First-principles data

the aqueous cleavage of the Si-O bond of Si(SiH3)3-OH (a cluster model of silicon) by water (helped by H3PO4), 3 further explicit waters, etchant at 1 mol/L, direct path with no adduct by ωB97M-V/SMD//B3LYP-D4 (remark: this method missed its lab check) → Gibbs energy of the reactant complex relative to the separated reactants (25 °C) 17.1 kJ/mol, Gibbs energy of the transition state relative to the separated reactants (Si-O forms, Si-O breaks and 2 H transfers, 25 °C) 73.2 kJ/mol, Gibbs energy of the product complex relative to the separated reactants (25 °C) 19.1 kJ/mol